scandium rhodium oxide Sc$_{3}$RhO (space group Cmcm, orthorhombic) / r²SCAN / λ at the reflectance dip: 480 nm / reflectivity at the dip wavelength: 34 %